DFT results

According to HSE06, an O vacancy near the interface of amorphous HfO2 on amorphous InGa3Zn2O8 (3.4 Å into the amorphous HfO2 from interface 1, at a site bonded to 4 Hf) (remark: one site in one model; shallow levels aren't counted; a lower structure may be missing) has a stable charge across the gap of amorphous InGa3Zn2O8 of 2 e.
At the r²SCAN level, Sn on Ga's site near the interface of amorphous Al2O3 on amorphous InGa3Zn2O8 (0.7 Å into the amorphous InGa3Zn2O8 from interface 1) (remark: one site in one model; shallow levels aren't counted) shows a stable charge across the gap of amorphous InGa3Zn2O8 of 1 e.